DFT-r2SCAN run on intermetallic La₂PtCu in Amm2, orthorhombic finished: elastic constant (C44) = 10.7 GPa, elastic constant (C55) = 20.6 GPa, elastic constant (C66) = 13.5 GPa